DFT results

When a (10-10) slab of trigonal Co2Ni2Cu (P-3m1) (thickness t = 6.4 Å) is calculated with HSE06 (remark: doubtful: it includes the strain energy of another functional's geometry), the E_surf is 1.79 J m⁻². When the (010) surface of Mg2La3Au3Sn (Amm2) (13.1 Å film) is calculated with BEEF-vdW, the vacuum work function is 3.26 eV. When a neutral Ag vacancy (site 2 of 3) in CaAg6Al6 (C2/m) (26-atom cell) is calculated with r²SCAN+SOC, the near-Fermi-level density of states (DOS, window half-width ≈ 0.4 eV) is 0.281 states/eV per atom. When the (110) surface of galena (PbS) (Fm-3m) (12.5 Å film) is calculated with WC (remark: doubtful: it includes the strain energy of another functional's geometry), the E_surf is 0.42 J m⁻².